Computed values

According to scattering in proportion to the density of states in r2SCAN, cubic antiperovskite Ca3GeO (Pm-3m) (temperature: 300, doping: 18) has a thermopower at room temperature for electron doping of 10¹⁸ cm⁻³ (scattering rate ∝ DOS) of -254 uV/K and a Seebeck coefficient α (p-type, carrier concentration 10¹⁸/cm³, 300 K, τ(E) ∝ 1/DOS(E)) of 283 uV/K.